Computed values

| crystal | space group | system | theory | remark | result |
|---|---|---|---|---|---|
| 4H-SiC(0001), with one H on each top Si atom, after adsorbing 4.1 HCl per nm² | - | 0.98 nm² cell | HSE06//r2SCAN+rVV10 | a rebuilt layer, which a real surface needn't reach; on the hexagonally stacked one of this polytype's two terraces; r2SCAN+rVV10 missed its lab check on level shifts | Ev of the slab's upper half relative to E_vac -7.26 eV; LUMO level of the upper half of the slab relative to vacuum -3.66 eV |
| amorphous In-Zn oxide (In:Zn = 1:1) | - | O atom (neighbours Zn at 1.96 Å (which has 4 O), In at 2.12 Å (5 O), In at 2.13 Å (5 O), In at 2.23 Å (5 O); 3.53 Å from the defect) at an O vacancy (charge +2; the missing O was bonded to 4 In; nearest metals In at 1.8 Å, In at 2.3 Å, In at 2.7 Å, In at 2.7 Å and In at 3.4 Å), 1 eV broadening, energy scale calibrated to ZnO's measured peak | LAK with a full core hole on r2SCAN geometries | not checked against measurements; a learned potential made the glass; the structure isn't a minimum in HSE06; includes a lasting rearrangement of the glass | σ_peak (O K-edge absorption, 1st of 2 peaks) 1.10 Mb; cross section at the 2nd of 2 maxima in the O K-edge NEXAFS 0.84 Mb |
| a-HfO2 (6.7 OH/nm²) | - | F atom (bonded to Hf; accepting an H bond from O) of intact adsorbed HfF4, coverage 0.84 per nm² | r2SCAN ΔSCF on r2SCAN+rVV10 geometries | not checked against measurements; one small patch, and a learned potential made the glass | ΔBE(F 1s) vs. F bonded to Hf in HfF4(g) -3.29 eV; F 1s XPS shift due to initial-state effects, relative to Hf-bound F in HfF4 vapor -1.74 eV; final-state relaxation contribution to the F 1s chemical shift from fluorine bonded to hafnium in the free HfF4 molecule -1.55 eV |
| gas-phase dissociative electron attachment e⁻ + OEt → C2H5 + O⁻ | - | parent molecule: ethoxyl radical | PBE0-D3(BJ)//ωB97X-D3(BJ) | not checked against measurements; a structure keeps a stray imaginary mode | thermochemical threshold Eth(0 K) 2.62 eV |
| Mo(HI)(NH)I2 adsorbed on Mo/N-terminated β-Mo2N(001) | - | - | optB88-vdW//rev-vdW-DF2 | the same calculation in rev-vdW-DF2 missed its lab check; a bond is so stretched that an adsorbate may be little more than its pieces; the program warned about an electronic state; some starts fell apart, so it may be short-lived | energy of formation from Mo(s), HI(g), NH3(g) and H2(g) -4.87 eV |
| Mo (molybdenum) | Im-3m, No. 229 | isolated 1.73 nm thick (100) slab, 11 atomic layers, 300 K, current along [011] | RPBE on rescaled r2SCAN geometries | not checked against measurements | G_ball/W 19.7 G₀/nm; ballistic Landauer conductance per cross-sectional area G/A 0.874 ×10¹⁵ S/m²; specific ballistic conductance (G/A) divided by its bulk value 0.749; σ/σ_bulk (same constant τ) 0.416 |
| In-Ga-Zn oxide (amorphous, 2:1:2 metal atomic ratio) | - | O atom (bonded to 2 In, 1 Ga and 1 Zn; 3.89 Å from the defect) at an O vacancy (charge 0; the missing O was bonded to 2 In and 2 Zn; nearest metals In at 2.0 Å, In at 2.2 Å, Zn at 2.6 Å, Zn at 3.1 Å and In at 3.7 Å) | HSE06 on r2SCAN geometries | such values missed their lab check; a learned potential made the glass; it may ionize in a larger cell | nuclear quadrupole coupling constant C_Q of ¹⁷O 1.35 MHz |
| hydroxylated α-cristobalite SiO2(101) with 4.9 single silanols per nm² | - | etch step (*O)2SiF2 + HCl(g) → (*O)SiClF2 + *OH (HCl breaking the Si-O back bond; once the site has reacted with 1 HF), 1.63 nm² cell | r2SCAN+rVV10 | not checked against measurements | E_ads before reaction (negative = bound) -0.50 eV; reaction energy ΔEr from the isolated reactants to the product 0.17 eV; reaction energy relative to the separated reactants, at the most favorable site found 0.03 eV |
| interstitial N2 in low-density a-InGaZnO4 (5.24 g/cm³) | - | at a site beside a void where it rests at charge 0 as an N2 molecule, with N bonded to no metal, and N bonded to no metal, Fermi level at the conduction band minimum, against N2 gas | hybrid DFT (HSE06) | a learned potential made the glass; not checked against measurements; without dispersion; one site in one model | E_f (q = 0) 0.07 eV |
| hydroxylated α-Al2O3(0001) slab carrying 15.3 bridging OH groups per square nanometer of surface | - | S atom (in CH3O3S, which has no bond to the surface; bonded to 3 O and C; accepting an H bond from O) of reacted MeSO3H (split into CH3O3S (with no bond to the surface) and H (on O)), coverage 0.73 per nm² | PBEsol ΔSCF on r2SCAN+rVV10 geometries | not checked against measurements; other products may be lower | shift in sulfur 2p3/2 binding energy from that of sulfur bonded to 3 O and C in methanesulphonic acid vapour -2.49 eV |
| wurtzite-type GaN with scandium on 50% of the cation sites, segregated to every second (0001) plane | - | stress-free, Ga24Sc24N48 cell | hybrid DFT (HSE06) | this method missed its lab check | calculated band gap Eg (counting any defect levels) 3.46 eV |
| third activated complex of the reaction in which HF splits the silicon–oxygen bond of Si(OSiH3)(OH)2-OH (a cluster mimicking SiO2) in aqueous solution | - | 3 further explicit waters, etchant at 1 mol/L, associative path; at this point: Si-O breaks | ωB97M-V/SMD//B3LYP-D4 | - | Si-O WBO (bond to leaving group) 0.20; partial charge on the central Si from IAO population analysis 1.96 e; IAO charge on the leaving O -0.75 e |
| gas-phase dissociative electron attachment e⁻ + WMe3 → WMe2 + CH3⁻ | - | - | r2SCAN-D4//ωB97X-D3(BJ) | not checked against measurements | thermochemical threshold Eth(0 K) 3.00 eV |
| interstitial hydrogen in an a-HfO2 stack contacted on both sides by TiN(001) electrodes, with an O excess of 5.2 nm⁻² | - | 2.4 Å from the electrode's outer plane at interface 1, 8.6×10¹³ per cm² | DFT (r2SCAN) | one site in one model | number of electrons transferred from the defect to the electrode (Bader) 0.31; nearest-neighbour distance of the H atom (H–O) 0.970 Å; net atomic charge of H from Bader analysis 0.59 e |
| aqueous C6H21N4³⁺ | - | singlet, protonated at amine N ×3; ligand, in any protonation state: triethylenetetramine | ωB97M-V/SMD//B3LYP-D4 with no outer waters | - | E(HOMO) -9.560 eV; energy of the lowest unoccupied molecular orbital (which may be diffuse) 0.786 eV; solvation free energy (continuum model) -1751.5 kJ/mol; molecular dipole moment referenced to the center of mass 14.19 D |
| added oxygen atom in amorphous Ti35Si22N43 | - | in one cell, at the highest saddle of the easiest endless path, with nearby atoms Si 1.83, Ti 1.94, Ti 2.04, Ti 2.13 Å away, without zero-point energy | RPBE on rescaled r2SCAN geometries | not checked against measurements; for H in metallic glasses such barriers are mostly above the measured ones; a learned potential made the glass | activation energy of permeability (per atom, from triplet-state O2 gas) -1.40 eV; activation energy for diffusion 1.84 eV |
| β-Si3N4 | P63/m | interstitial Si, net spin 0 μB at charge 0 and 1 μB at charge -1 | DFT (r2SCAN) | the spin is unsure; this method missed its lab check | (-1/0) acceptor level above the valence band 3.35 eV; (-1/0) acceptor level below the conduction band 1.64 eV |
| gaseous W(OMe) | - | name: methoxotungsten | PBE0-D3(BJ)//ωB97X-D3(BJ) | not checked against measurements; a ground state's spin is unsure | vertical IP 6.87 eV; adiabatic IE 6.81 eV; VEA 0.67 eV; adiabatic electron affinity (EA_a) 0.83 eV |
| In-Ga-Zn oxide (amorphous, 3:1:2 metal atomic ratio) | - | Zn atom (neighbours O at 1.87, 1.97 and 1.99 Å; H at 1.91 Å; nearest metal In at 3.02 Å; 1.91 Å from the defect) at an O vacancy holding one H (charge +1; as H on metal; the missing O was bonded to 3 In and 1 Zn; nearest metals Zn at 2.0 Å, In at 2.2 Å, In at 2.5 Å, In at 2.5 Å and In at 3.6 Å) | LAK on r2SCAN geometries | such values missed their lab check; a learned potential made the glass; the sign means little, as η is near 1 | ⁶⁷Zn quadrupolar coupling constant C_Q 34.9 MHz; electric-field-gradient (EFG) asymmetry η 0.93 |
| tetragonal (P42/nmc) HfO2 doped with 6.25 at.% Ti (cation basis) | - | clamped to the polar phase's (001) plane at 0% biaxial strain, in its own lowest orientation, one quasi-random Hf30Ti2O64 cell | HSE06 on r2SCAN+rVV10 geometries | not checked against measurements; the tetragonal cell is distorted, and is tetragonal only on average | calculated band gap Eg (counting any defect levels) 5.07 eV |
| ZrSiO4 (zirconium orthosilicate) | I41/amd, No. 141 | pair made of an interstitial hydrogen atom and an oxygen-site vacancy, in its lowest form at each charge | hybrid DFT (HSE06) | the supercell may bias an open shell's anisotropy; not checked against measurements | ε(-1/-2) − E_VBM at ΔV/V = -1.5% (hydrostatic) 5.667 eV; ε(-1/-2) − E_VBM at ΔV/V = +1.5% (hydrostatic) 5.498 eV; Fermi level above EV at which the stable charge state changes between -1 and -2, with -2% biaxial strain in the (001) plane 5.696 eV; Fermi level above EV at which the stable charge state changes between -1 and -2, with +2% biaxial strain in the (001) plane 5.480 eV; defect level E(-1/-2) − Ev in the most stable orientation, uniaxially stressed along [100] to -1% strain 5.621 eV; defect level E(-1/-2) − Ev in the most stable orientation, uniaxially stressed along [100] to +1% strain 5.576 eV |
| solid Zn(tmeda)Cl2 | - | molecular crystal, space group P21/c, 4 formula units per primitive cell | PBE0-D4//rev-vdW-DF2 | the same calculation in rev-vdW-DF2 missed its lab check on differences between like compounds; melting and decomposition are ignored; this method overstates metal-organics' vapor pressures, on average over tenfold | log₁₀[p_vap(25 °C)/Pa] -4.2; log₁₀[p_vap(150 °C)/Pa] 1.6; log₁₀[p_vap(200 °C)/Pa] 3.0; log₁₀[p_vap(250 °C)/Pa] 4.2; subl. temp. (VP = 1 mmHg) 440 K |
| silicon (100) surface (2×1) whose dimers each carry one hydrogen atom and one OH group, with all the groups on the same side of the row | - | surface Si atom (bonded to O and 2 Si, and to F of the adsorbate; 1.5 Å below the adsorbate-free surface's top heavy atom) beside reacted hexafluorobutadiene (split into C4F5 (on Si) and F (on Si)), coverage 0.85 per nm² | r2SCAN ΔSCF on r2SCAN+rVV10 geometries | its lab check passed, but had no case like this; other products may be lower | binding energy Eb of the silicon 2p3/2 level with respect to the vacuum level of the surface without adsorbates (calibrated to one measured line) 105.56 eV; Si 2p3/2 CLS relative to the substrate component 1.99 eV; initial-state contribution to the substrate-referenced silicon 2p3/2 binding-energy shift 1.12 eV; final-state (screening) contribution to the Si 2p3/2 binding energy shift from the substrate line 0.87 eV |
| Ru (ruthenium metal) | P63/mmc, No. 194 | vacancy-mediated jump of one W solute atom into an adjacent vacant Ru site, 2.64 Å jump with fractional vector 0.33, 0.67, 0.5 | DFT (r2SCAN) | not checked against measurements | migration barrier 1.85 eV |
| anatase TiO2 with 2 In for Ti and 1 O vacancy in 12 formula units | - | lowest arrangement found, stress-free, space group P1, the ideal anatase cell's axes a ≤ b | DFT-LDA | the same calculation in r2SCAN+rVV10 missed its lab check | soft phonon frequency for polarization along a 262 cm^-1; soft-mode wavenumber along b 89 cm^-1; wavenumber of the soft transverse optical phonon polarised along c 374 cm^-1; relative contribution of the soft mode to the lattice dielectric constant along a 0.12; soft-mode fraction of the ionic dielectric constant along b 0.12; soft-mode fraction of the ionic dielectric constant along c 0.11 |
| reactant complex of the gas-phase protolysis NiCp2 + N2H4 → Ni(NH2NH)Cp + CpH | - | triplet | PW6B95-D3(BJ)//ωB97X-D3(BJ) | not checked against measurements | ΔH_298 with respect to the isolated reactants -11.6 kJ/mol |
| SiH adlayer on Si-terminated TaSi2(10-12) | - | 1.53 nm² cell | optB88-vdW//rev-vdW-DF2 | not checked against measurements; the surface itself rearranges | E_f per adsorbate at 7.9 nm⁻² (average, referenced to SiH4(g) and H2(g)) -0.37 eV; E_f per adsorbate at 11.8 nm⁻² (average, referenced to SiH4(g) and H2(g)) -0.18 eV |
| perovskite (CaTiO3)_8 containing 1 Ca-site La and 1 Ti-site Al | - | one quasi-random cell, stress-free, space group P1, pseudocubic axes a ≤ b ≤ c | r2SCAN+rVV10 | not checked against measurements; the cell is polar, so this may be a frozen ferroelectric's response; includes local shifts around the defects | ionic polarization P_ion (nominal charges) 1.9 μC/cm² |
| bond scission of adsorbed CH3N(CH2)CH3 that gives CH3N(CH)CH3* and H* on tungsten (110) | - | - | optB88-vdW//rev-vdW-DF2 | not checked against measurements | reaction energy with each species adsorbed separately -0.43 eV |
| near-interface oxygen vacancy in a-HfO2/a-InGa3Zn2O8 | - | 0.1 Å into the amorphous HfO2 from interface 2 | hybrid DFT (HSE06) | one site in one model; shallow levels aren't counted; the defect moves or rebonds away from this site; a lower structure may be missing | stable charge state q for any EF in the a-InGa3Zn2O8 gap 2 e |
| amorphous Si2N2O (1.7 NH2/nm², 3.4 OH/nm², 3.4 NH/nm²) | - | reaction N-H* + MoCl5 → N-MoCl4* + HCl at a full inhibitor layer of (dimethylamino)trimethylsilane (bound by SiMe3(NMe2) + H* → SiC3H9* + C2H7N; 2.5 per nm²), 1.18 nm² cell, gas at 10 Pa | transition-state theory on rev-vdW-DF2//r2SCAN+rVV10 | not checked against measurements; its edge-sharing tetrahedra may be unusually reactive; one patch of a glass that a learned potential made; the slab has a lower form; with estimated vibrations | Arrhenius activation energy of the reaction from the adsorbed state at 400 °C 0.63 eV; log10 k_fwd (k_fwd in s⁻¹, adsorbed reactant) at 400 °C 4.9; log10 of the reaction probability at 400 °C -8.8 |
| Ta2O5 glass | - | reaction Ta-O + H2 → Ta-H + H-O of one molecule with one Ta-O bond, at one 2.05 Å bond picked as typical, with the attacked Ta bonded to 6 O, and the leaving O to 3 Ta at angles of 108° and 124° to the bond | r2SCAN+rVV10 | a learned potential made the glass; reducing the cations instead may be far more favourable; the attacked bond doesn't fully break | ZPE correction to ΔE_rxn (relative to the separated gas molecule and glass) 0.27 eV |